Simulation summary

Pu2SeF4 (space group R-3m) by r2SCAN+U → EFG tensor eigenvalue V_zz for Se 0.37 ×10²¹ V/m², η of the EFG at Se 0.00
C₁₀H₁₀BCl₂F₄Mo (space group Pmmn) by r2SCAN+rVV10 → formation enthalpy -0.68 eV atom⁻¹
RbCuZrTeS2 (space group Cmcm) by r2SCAN+rVV10 → minimum copper–sulfur bond distance d_min 2.27 angstrom, minimum copper–tellurium bond distance d_min 2.59 angstrom, minimum zirconium–sulfur bond distance d_min 2.60 angstrom, minimum rubidium–sulfur bond distance d_min 3.31 angstrom
Rb₂LiAuH₄ (space group Fddd) by r2SCAN → electron band mass 0.43 mₑ
MgTh₈S₁₇ (space group C2/m) by r2SCAN → average volume of magnesium atoms by Bader partitioning 5.5 Å^3, average volume of thorium atoms by Bader partitioning 20.3 Å^3, average volume of sulfur atoms by Bader partitioning 27.3 Å^3
BiPtO₃ (space group P2₁/m) by r2SCAN → shear modulus 59.5 GPa, Young's modulus (Y) 158 GPa, Poisson's ratio (μ) 0.33, volumetric mass density 11.4 g/cm^3, hydrostatic bulk modulus 148 GPa, universal anisotropy index A^U 0.64
VRh₄Zn₂Ge (space group P4/mmm) by r2SCAN → Neel temperature 102 K, mean-field ordering temperature 124 K, paramagnetic Curie–Weiss temperature -62 K, energy width of the spin-wave spectrum 60 meV, maximum spin-wave velocity 25 km s⁻¹
KTi2Cl6 (space group C2/m) by r2SCAN+U+rVV10 → atomic volume 26.9 A^3/atom
Pd₉Al₂Te (space group P4/mmm) by r2SCAN → elastic stiffness C11 208 GPa, elastic stiffness C12 145 GPa, elastic stiffness C13 150 GPa, elastic stiffness C33 201 GPa, elastic stiffness C44 62.3 GPa, elastic stiffness C66 67.7 GPa
C10H12Cl6FeO8Ru2 (space group P21/c) by r2SCAN+U+rVV10 → formation enthalpy -0.70 eV atom⁻¹
BaSr₂SnCl₈ (space group Pmmm) by r2SCAN+rVV10 → Bader partial charge averaged over Ba sites 1.61 e, Bader partial charge averaged over Sr sites 1.65 e, Bader partial charge averaged over Sn sites 1.40 e, Bader partial charge averaged over Cl sites -0.79 e
Hf₂Cr₃Ir (space group P6₃/mmc) by r2SCAN → electron occupation of the 5d subshell per hafnium atom 3.0, hafnium 5d band centre (filled states only, Fermi level at zero) -2.27 eV, electron occupation of the 3d subshell per chromium atom 5.1, chromium 3d band centre (filled states only, Fermi level at zero) -2.05 eV, electron occupation of the 5d subshell per iridium atom 7.9, iridium 5d band centre (filled states only, Fermi level at zero) -3.61 eV